DFT results

monoclinic HfO2 (space group P21/c), La on Hf's site next to Zr on Hf's site, charge +1, spin 1, about C1 symmetry, nucleus: O with 1 Zr at 2.09 Å, 2 Hf at 2.11 to 2.25 Å and 1 O at 2.29 Å, 2.29 Å from the atom with the most spin by PBEsol on HSE06 geometries -> isotropic hyperfine parameter a for ¹⁷O -14.4 MHz, ¹⁷O dipolar hyperfine coupling T (A∥ = a_iso + 2T) -27.6 MHz, e²qQ/h for ¹⁷O -5.39 MHz, spin density integrated over the atom's Voronoi cell 0.360 electrons
α-aluminium oxide (space group R-3c), complex of hafnium on the aluminum site and calcium on the aluminum site, charge +1, spin 1/2, about C1 symmetry, nucleus: O with 3 Al at 1.86 to 1.94 Å, 1 O at 2.12 Å and 1 Ca at 2.13 Å, 2.12 Å from the atom with the most spin by DD-PBE0 on HSE06 geometries -> isotropic hyperfine parameter a for ¹⁷O -77.7 MHz, ¹⁷O dipolar hyperfine coupling T (A∥ = a_iso + 2T) -74.4 MHz, e²qQ/h for ¹⁷O -6.97 MHz, spin density integrated over the atom's Voronoi cell 0.442 electrons